* the reaction Ni(cyclo[CCHCHCHCH])* → Ni* + cyclo[CCHCHCHCH]* on Ni-terminated δ-Ni2Si(100) (axes b < a < c): harmonic transition-state theory on rev-vdW-DF2 (remark: this method missed its lab check on barriers; an adsorbate's ring lies on the surface, and has nearly left its metal; the saddle has no imaginary mode on a rigid slab) log10 k_f(200 °C) in s⁻¹ 4.7, log10 k_f(300 °C) in s⁻¹ 6.1, log10 k_f(400 °C) in s⁻¹ 7.0
* dissociation of adsorbed H2 into 2 adsorbed H on Al/Sc-terminated Al3Sc(111) precovered with CH3 at 8.6 per nm², periodic surface cell of 1.16 square nanometres: harmonic transition-state theory on r2SCAN+rVV10//rev-vdW-DF2 (remark: the same calculation in rev-vdW-DF2 missed its lab check on clean surfaces' barriers) log10 k_f(200 °C) in s⁻¹ 4.4, log10 k_f(300 °C) in s⁻¹ 5.3, log10 k_f(400 °C) in s⁻¹ 5.9, log10 of the reverse rate coefficient in s⁻¹ per surface site at 300 °C, for unit coverages of the reacting species 4.0, log10 of the probability of reaction per impinging gas molecule at 300 °C, provided the layer does not block it -6.2
* the reaction Ir(acac)3* → Ir(acac)2* + acac* on Ir(111) precovered with 3.1 C2H5 per nm², 1.61 nm² cell, acac: acetylacetonate: harmonic transition-state theory on RPBE//rev-vdW-DF2 (remark: DFT didn't follow the whole path; may be too fast, as any rise to the separated fragments isn't counted; the reactant is unbound in this method, so this means little) log10 k_f(200 °C) in s⁻¹ -9.7, log10 k_f(300 °C) in s⁻¹ -5.9, log10 k_f(400 °C) in s⁻¹ -3.1
* Al(CH3CH(CH2)CH3)2(Cp)* → Al(CH3CH(CH2)CH3)2* + (Cp)* on the Al/Co-terminated CoAl(110) surface: harmonic transition-state theory on RPBE//rev-vdW-DF2 (remark: an adsorbate's ring lies on the surface, and has nearly left its metal; the barrier may be too low, as DFT didn't follow the whole path) log10 k_f(200 °C) in s⁻¹ 12.6, log10 k_f(300 °C) in s⁻¹ 12.8, log10 k_f(400 °C) in s⁻¹ 13.0
* the reaction Rh(MeCp)* → Rh(cyclo[C(CH2)CHCHCHCH])* + H* on Rh(100): harmonic transition-state theory on r2SCAN+rVV10//rev-vdW-DF2 (remark: the same calculation in rev-vdW-DF2 missed its lab check on barriers; a ligand is bound by another atom than usual; an adsorbate's ring lies on the surface, and has nearly left its metal; the barrier may be too low, as DFT didn't follow the whole path) log10 k_f(200 °C) in s⁻¹ 9.0, log10 k_f(300 °C) in s⁻¹ 9.7, log10 k_f(400 °C) in s⁻¹ 10.2
* the reaction Ru(acac)2(CO)2* → Ru(CH3C(O)CHC(CH2)O)(acac)(CO)2* + H* on Ru(0001) precovered with 23.9 B per nm², 1.59 nm² cell, acac: acetylacetonate: harmonic transition-state theory on RPBE//rev-vdW-DF2 (remark: the surface itself rearranges; the search may have missed a lower arrangement of the layer; may be too fast, as any rise to the separated fragments isn't counted; the reactant is unbound in this method, so this means little) log10 k_f(200 °C) in s⁻¹ -2.2, log10 k_f(300 °C) in s⁻¹ 0.3, log10 k_f(400 °C) in s⁻¹ 2.1
* Ru(C2H5)Cl3(a) → RuCl3(a) + C2H5(a), RuAl(110), Al/Ru termination: harmonic transition-state theory on rev-vdW-DF2 (remark: this method missed its lab check on barriers; further bonds break past the saddle) log10 k_f(200 °C) in s⁻¹ 7.3, log10 k_f(300 °C) in s⁻¹ 8.3, log10 k_f(400 °C) in s⁻¹ 8.9, log10 of the reverse rate coefficient in s⁻¹ per surface site at 300 °C, for unit coverages of the reacting species 10.7
* the reaction CH3CNCH* → CH2CNCH* + H* on Co/Si-terminated CoSi2(110): harmonic transition-state theory on rev-vdW-DF2 (remark: this method missed its lab check on barriers) log10 k_f(200 °C) in s⁻¹ 7.3, log10 k_f(300 °C) in s⁻¹ 8.2, log10 k_f(400 °C) in s⁻¹ 8.9, log10 of the reverse rate coefficient in s⁻¹ per surface site at 300 °C, for unit coverages of the reacting species 9.9
* MoO2Cl2(a) → MoOCl2(a) + O(a) on Si-terminated Mo3Si(110) predosed to a coverage of 17.7 Mo atoms/nm², periodic surface cell of 1.35 square nanometres: harmonic transition-state theory on rev-vdW-DF2 (remark: this method missed its lab check on clean surfaces' barriers; an adsorbed state may be short-lived; it may split as it lands; the barrier may be far too high, as the path may not begin at the reactant's lowest pose; may be too fast, as any rise to the separated fragments isn't counted) log10 k_f(200 °C) in s⁻¹ 7.6, log10 k_f(300 °C) in s⁻¹ 8.4, log10 k_f(400 °C) in s⁻¹ 9.0
* Al(C2H5)3F* + ZrF3* → Al(C2H5)2F* + Zr(C2H5)F3* over Al-terminated ZrAl3(110) in the D0_23 structure: harmonic transition-state theory on RPBE//rev-vdW-DF2 (remark: the path's real top is probably higher; only an estimate, as no saddle converged) log10 of the forward reaction rate per site in s⁻¹ at unit coverages and 200 °C 8.6, log10 of the forward reaction rate per site in s⁻¹ at unit coverages and 300 °C 9.3, log10 of the forward reaction rate per site in s⁻¹ at unit coverages and 400 °C 9.8, log10 of the reverse rate coefficient in s⁻¹ per surface site at 300 °C, for unit coverages of the reacting species 6.5
* MoF5* dissociation into MoF4* and F* on the Si-terminated (112) surface of tetragonal MoSi2 with 5.6 preadsorbed I atoms per nm², periodic surface cell of 1.24 square nanometres: harmonic transition-state theory on rev-vdW-DF2 (remark: this method missed its lab check on clean surfaces' barriers; the surface itself rearranges; the layer rearranges into a higher form than its reference, and a lower one may exist; the search may have missed a lower arrangement of the layer; may be too fast, as any rise to the separated fragments isn't counted; further bonds break past the saddle) log10 k_f(200 °C) in s⁻¹ 6.0, log10 k_f(300 °C) in s⁻¹ 7.0, log10 k_f(400 °C) in s⁻¹ 7.6, log10 of the probability of reaction per impinging gas molecule at 300 °C, provided the layer does not block it -2.7
* the reaction Al(acac)I* → Al(acac)* + I* on Al/Cu-terminated η2-CuAl(001) (axes b < c < a), acac: acetylacetonate: harmonic transition-state theory on r2SCAN+rVV10//rev-vdW-DF2 (remark: the same calculation in rev-vdW-DF2 missed its lab check on barriers) log10 k_f(200 °C) in s⁻¹ 6.4, log10 k_f(300 °C) in s⁻¹ 7.4, log10 k_f(400 °C) in s⁻¹ 8.2, log10 of the reverse rate coefficient in s⁻¹ per surface site at 300 °C, for unit coverages of the reacting species 12.1
* F-transfer step from adsorbed Al(CH3)F to the Pt(111) surface, Al(CH3)F* → Al(CH3)* + F*: harmonic transition-state theory on rev-vdW-DF2 (remark: this method missed its lab check on barriers; a bond is so stretched that an adsorbate may be little more than its pieces) log10 k_f(200 °C) in s⁻¹ -7.6, log10 k_f(300 °C) in s⁻¹ -3.9, log10 k_f(400 °C) in s⁻¹ -1.3
* TaI5* → TaI4* + I* on the Si-terminated TaSi2(10-12) surface with 6.5 CH3/nm² preadsorbed, periodic surface cell of 1.53 square nanometres: harmonic transition-state theory on optB88-vdW//rev-vdW-DF2 (remark: the same calculation in rev-vdW-DF2 missed its lab check on clean surfaces' barriers; the surface itself rearranges; an adsorbed state may be short-lived; may be too fast, as any rise to the separated fragments isn't counted) log10 k_f(200 °C) in s⁻¹ 9.5, log10 k_f(300 °C) in s⁻¹ 10.0, log10 k_f(400 °C) in s⁻¹ 10.4
* reaction Ni(CH3CH(CH3)NCHCHNC(CH3)CH3)(iPr-dad)* → Ni(iPr-dad)* + CH3CH(CH3)NCHCHNC(CH3)CH3* on Ni(111), iPr-dad: 1,4-diisopropyl-1,4-diazabutadiene: harmonic transition-state theory on RPBE//rev-vdW-DF2 (remark: close to its periodic image, so may depend on the cell's size; the saddle has no imaginary mode on a rigid slab) log10 k_f(200 °C) in s⁻¹ 2.4, log10 k_f(300 °C) in s⁻¹ 4.3, log10 k_f(400 °C) in s⁻¹ 5.6
* the reaction W(CH3)6* → W(CH3)5* + CH3* on Si-terminated tetragonal WSi2(112) precovered with 6.4 Cl per nm², 1.24 nm² cell: harmonic transition-state theory on rev-vdW-DF2 (remark: this method missed its lab check on clean surfaces' barriers; the surface itself rearranges; an adsorbed state may be short-lived; only a state on top of the layer, and a chemisorbed one may have been missed; the layer has a lower arrangement that the search missed; the layer rearranges into a higher form than its reference, and a lower one may exist; may include a further rebuilding of the surface; no saddle, as the path falls straight to the products; may be too fast, as any rise to the separated fragments isn't counted; further bonds break past the saddle) log10 k_f(200 °C) in s⁻¹ 11.0, log10 k_f(300 °C) in s⁻¹ 11.0, log10 k_f(400 °C) in s⁻¹ 11.1
* the reaction Hf(NH3)I2* → Hf(NH2)I2* + H* on Hf/N-terminated HfN(100): harmonic transition-state theory on optB88-vdW//rev-vdW-DF2 (remark: the same calculation in rev-vdW-DF2 missed its lab check on barriers; the barrier may be too low, as DFT didn't follow the whole path) log10 k_f(200 °C) in s⁻¹ 7.6, log10 k_f(300 °C) in s⁻¹ 8.4, log10 k_f(400 °C) in s⁻¹ 9.0, log10 of the reverse rate coefficient in s⁻¹ per surface site at 300 °C, for unit coverages of the reacting species -4.4
* reaction Hf(CH3O)(MeCp)2* → Hf(MeCp)2* + CH3O* on Si-terminated HfSi(210) (axes b < c < a): harmonic transition-state theory on r2SCAN+rVV10//rev-vdW-DF2 (remark: the same calculation in rev-vdW-DF2 missed its lab check on barriers) log10 k_f(200 °C) in s⁻¹ -0.5, log10 k_f(300 °C) in s⁻¹ 2.0, log10 k_f(400 °C) in s⁻¹ 3.7, log10 of the reverse rate coefficient in s⁻¹ per surface site at 300 °C, for unit coverages of the reacting species 9.0
* reaction Ru(acac)2(CO)2* → Ru(acac)(CO)2* + acac* on Ru/Si-terminated CsCl-type RuSi(110), acac: acetylacetonate: harmonic transition-state theory on RPBE//rev-vdW-DF2 (remark: DFT didn't follow the whole path; the reactant is unbound in this method, so this means little) log10 k_f(200 °C) in s⁻¹ 5.2, log10 k_f(300 °C) in s⁻¹ 6.7, log10 k_f(400 °C) in s⁻¹ 7.8
* reaction Si3H8* → SiH3SiHSiH3* + H* on Si-terminated IrSi(011) (axes b < a < c) precovered with 4.4 PF3 per nm², periodic surface cell of 1.57 square nanometres: harmonic transition-state theory on r2SCAN+rVV10//rev-vdW-DF2 (remark: the same calculation in rev-vdW-DF2 missed its lab check on clean surfaces' barriers) log10 k_f(200 °C) in s⁻¹ 0.3, log10 k_f(300 °C) in s⁻¹ 1.9, log10 k_f(400 °C) in s⁻¹ 3.1, log10 of the probability of reaction per impinging gas molecule at 300 °C, provided the layer does not block it -11.4
* Al(N(CH3)2)(Cp)* → Al(Cp)* + N(CH3)2* on Al/Ir-terminated IrAl(110): harmonic transition-state theory on r2SCAN+rVV10//rev-vdW-DF2 (remark: the same calculation in rev-vdW-DF2 missed its lab check on barriers; an adsorbate's ring lies on the surface, and has nearly left its metal; the barrier may be far too high, as the path may not begin at the reactant's lowest pose) log10 k_f(200 °C) in s⁻¹ -1.8, log10 k_f(300 °C) in s⁻¹ 0.9, log10 k_f(400 °C) in s⁻¹ 2.8
* reaction TiCpCl3* + H* → TiCpCl2* + HCl* on Al-terminated Al3Ti(110) precovered with 17.1 H per nm², periodic surface cell of 1.4 square nanometres: harmonic transition-state theory on optB88-vdW//rev-vdW-DF2 (remark: the same calculation in rev-vdW-DF2 missed its lab check on clean surfaces' barriers; the layer rearranges into a higher form than its reference, and a lower one may exist; the search may have missed a lower arrangement of the layer; may be too fast, as any rise to the separated fragments isn't counted) log10 of the forward reaction rate per site in s⁻¹ at unit coverages and 200 °C -11.0, log10 of the forward reaction rate per site in s⁻¹ at unit coverages and 300 °C -6.7, log10 of the forward reaction rate per site in s⁻¹ at unit coverages and 400 °C -3.6
* reaction SiH2Cl2* → SiH2Cl* + Cl* on Si-terminated PtSi(011) (axes b < a < c) precovered with 3.8 CH3 per nm², periodic surface cell of 1.58 square nanometres: harmonic transition-state theory on rev-vdW-DF2 (remark: this method missed its lab check on clean surfaces' barriers) log10 k_f(200 °C) in s⁻¹ 8.0, log10 k_f(300 °C) in s⁻¹ 8.7, log10 k_f(400 °C) in s⁻¹ 9.1, log10 of the reverse rate coefficient in s⁻¹ per surface site at 300 °C, for unit coverages of the reacting species -3.0, log10 of the probability of reaction per impinging gas molecule at 300 °C, provided the layer does not block it -3.6
* decomposition of CH3CHCH2* to CH2CHCH2* + H* over Al/Rh-terminated RhAl(110) in the presence of coadsorbed Al(CH3) (5.9 nm⁻²), periodic surface cell of 1.01 square nanometres: harmonic transition-state theory on r2SCAN+rVV10//rev-vdW-DF2 (remark: the same calculation in rev-vdW-DF2 missed its lab check on clean surfaces' barriers; the layer rearranges into a higher form than its reference, and a lower one may exist) log10 k_f(200 °C) in s⁻¹ -14.7, log10 k_f(300 °C) in s⁻¹ -10.3, log10 k_f(400 °C) in s⁻¹ -7.2, log10 of the probability of reaction per impinging gas molecule at 300 °C, provided the layer does not block it -24.0
* bond cleavage in Mo(NH3)(CO)5* yielding Mo(NH2)(CO)5* and H* on the Mo/N-terminated (001) facet of β-phase Mo2N: harmonic transition-state theory on optB88-vdW//rev-vdW-DF2 (remark: the same calculation in rev-vdW-DF2 missed its lab check on barriers; only an estimate, as no saddle converged) log10 k_f(200 °C) in s⁻¹ -9.0, log10 k_f(300 °C) in s⁻¹ -5.1, log10 k_f(400 °C) in s⁻¹ -2.4, log10 of the reverse rate coefficient in s⁻¹ per surface site at 300 °C, for unit coverages of the reacting species -4.3
* reaction NiI* → Ni* + I* on Ni/Si-terminated NiSi(010) (axes b < a < c): harmonic transition-state theory on RPBE//rev-vdW-DF2 log10 k_f(200 °C) in s⁻¹ 9.6, log10 k_f(300 °C) in s⁻¹ 10.1, log10 k_f(400 °C) in s⁻¹ 10.4, log10 of the reverse rate coefficient in s⁻¹ per surface site at 300 °C, for unit coverages of the reacting species 11.8
* reaction CCCC* → 2 C2* on Sc/Si-terminated ScSi(010) (axes c < a < b): harmonic transition-state theory on rev-vdW-DF2 (remark: this method missed its lab check on barriers) log10 k_f(200 °C) in s⁻¹ 5.3, log10 k_f(300 °C) in s⁻¹ 6.5, log10 k_f(400 °C) in s⁻¹ 7.3, log10 of the reverse rate coefficient in s⁻¹ per surface site at 300 °C, for unit coverages of the reacting species 2.8
* the reaction Ti(N(CH3)2)2Cl2* + H* → Ti(N(CH3)2)Cl2* + HN(CH3)2* on Si-terminated C54-TiSi2(111) precovered with 13.9 H per nm², 1.36 nm² cell: harmonic transition-state theory on optB88-vdW//rev-vdW-DF2 (remark: the same calculation in rev-vdW-DF2 missed its lab check on clean surfaces' barriers; the surface itself rearranges; the layer rearranges into a higher form than its reference, and a lower one may exist; may include a further rebuilding of the surface; the barrier may be too low, as DFT didn't follow the whole path; DFT didn't follow the whole path; may be too fast, as any rise to the separated fragments isn't counted) log10 of the forward reaction rate per site in s⁻¹ at unit coverages and 200 °C -5.4, log10 of the forward reaction rate per site in s⁻¹ at unit coverages and 300 °C -2.4, log10 of the forward reaction rate per site in s⁻¹ at unit coverages and 400 °C -0.3
* breakdown of CHCHCCHC already adsorbed on Al-terminated NiAl(100) into CHCHCCH* and adsorbed C: harmonic transition-state theory on r2SCAN+rVV10//rev-vdW-DF2 (remark: the same calculation in rev-vdW-DF2 missed its lab check on barriers) log10 k_f(200 °C) in s⁻¹ 0.2, log10 k_f(300 °C) in s⁻¹ 2.4, log10 k_f(400 °C) in s⁻¹ 3.9, log10 of the reverse rate coefficient in s⁻¹ per surface site at 300 °C, for unit coverages of the reacting species -2.2
* the reaction HCOOH* → COOH* + H* on Mo(110) precovered with 2.3 (Cp) per nm², 1.75 nm² cell: harmonic transition-state theory on RPBE//rev-vdW-DF2 (remark: the barrier may be too high, as the path starts above the reactants' lowest state) log10 k_f(200 °C) in s⁻¹ 12.6, log10 k_f(300 °C) in s⁻¹ 12.8
* SiH4* → SiH3* + H* step on Co/Si-terminated CoSi(100) carrying 0.6 preadsorbed 1,4-diisopropyl-1,4-diazabutadiene (iPr-dad) ligands per nm², 1.56 nm² cell, iPr-dad: 1,4-diisopropyl-1,4-diazabutadiene: harmonic transition-state theory on rev-vdW-DF2 (remark: this method missed its lab check on clean surfaces' barriers; an adsorbed state may be short-lived; the saddle has no imaginary mode on a rigid slab; the saddle is mainly another motion than the bond's breaking) log10 k_f(200 °C) in s⁻¹ 11.3, log10 k_f(300 °C) in s⁻¹ 11.4, log10 k_f(400 °C) in s⁻¹ 11.5
* Al(CH3)3I* → Al(CH3)3* + I* step on a θ-CuAl2(101) slab with mixed Al/Cu termination: harmonic transition-state theory on rev-vdW-DF2 (remark: this method missed its lab check on barriers; only an estimate, as no saddle converged) log10 k_f(200 °C) in s⁻¹ 11.8, log10 k_f(300 °C) in s⁻¹ 12.0, log10 k_f(400 °C) in s⁻¹ 12.1, log10 of the reverse rate coefficient in s⁻¹ per surface site at 300 °C, for unit coverages of the reacting species 9.1